DFT results

Ru (P6_3/mmc, #194), cleavage fracture on a (0001) plane decorated with Ir_Ru substitutional defects, iridium sheet concentration 3.95/nm², equivalent to 1 in every 4 primitive planar cells, neutral supercell, split at an interlayer distance of 2.13 Å / r2SCAN+rVV10 on r2SCAN geometries (remark: the same calculation in r2SCAN missed its lab check) / E_seg per Ir atom (bulk → relaxed cleavage surface, negative values weaken cohesion): -0.16 eV / relaxed (W_sep − W_sep,pure)/W_sep,pure: -1.6 %